RPBE ΔSCF on r2SCAN+rVV10 geometries run on bare (110)-oriented molybdenum surface, C atom (bonded to 3 H and Zn, and to Mo of the surface) of intact adsorbed ZnMe2, adsorbate coverage of 0.89 per nm² (remark: its lab check passed, but had no case like this; at best metastable, as a reacted form is lower) finished: C 1s binding energy (referenced to the Fermi level, calibrated to one measured line) = 283.34 eV
PBEsol ΔSCF on r2SCAN+rVV10 geometries run on β-phase Ga₂O₃ (010) facet with a hydroxyl layer of 5.8 terminally bound and 5.8 bridge-bonded OH per nm², C atom (in C8H24N4Ta; bonded to 3 H and N; one of 8 alike) of the adsorbed product of the step O-H* + Ta(NMe2)5 → O-Ta(NMe2)4* + HNMe2, adsorbate coverage of 0.73 per nm² (remark: its lab check passed, but had no case like this; the product may have lower forms) finished: C 1s binding energy (referenced to the vacuum level of the adsorbate-free surface, calibrated to one measured line) = 290.13 eV